CaZn2GaSi in I4mm, on the lattice of SrZn2GaSi by DFT-PBEsol -> average nearest-neighbor distance 2.631 Å, ⟨d⟩ from the Ca site to its 16 NNs 3.307 Å
cesium nitrite in Amm2, no. 38 by LAK -> E_form -1.0 eV per atom; vs observed: CsNO2 (cubic, Pm-3m): formation enthalpy = -369.4 kJ/mol, or -0.9571 eV/atom (298 K)
Pb6SnS7 in R-3m, no. 166 by PET-MAD-S 1.6 (machine-learned potential) -> elastic tensor component C44 42.11 GPa, Poisson's ratio (Hill) 0.289, polycrystalline longitudinal elastic wave velocity vl 3.610 km s⁻¹, shear sound speed (polycrystalline) 1.967 km s⁻¹, Debye characteristic temperature from elastic data 219.0 K
ordered Mg0.6Zn0.4O in R-3m, no. 166 by revTPSS (remark: doubtful: it includes the strain energy of another functional's geometry) -> E_form -2.2 eV per atom
BaCdAu2Ga in I-4m2, no. 119 by hybrid DFT (HSE06) -> N(E) within ~0.2 eV of EF 0.435 states/eV per atom
zirconium diselenide in R3m, no. 160, same cell size and shape as MoSe2 by vdW-DF2 (remark: without LO-TO splitting) -> maximum zone-center phonon frequency (no LO-TO splitting) 266 cm⁻¹
Ga6P4AsSb in P3m1, no. 156 by DFT-PBEsol -> bulk modulus K 73 GPa
GaAl2BN4 in I-42m, no. 121, at 6 GPa by HSE06+BSE -> refractive index n at 589 nm with electron-hole interaction 2.278